Calculated properties

| compound | space group | case | theory | net spin moment of the cell [μB] | largest spin moment on one atom [μB] |
|---|---|---|---|---|---|
| zero-dimensional perovskite tetracesium lead hexabromide | R-3c | bismuth incorporated on the lead sublattice, 1 in 4 | PBEsol+D3 | 1 | 0.585 |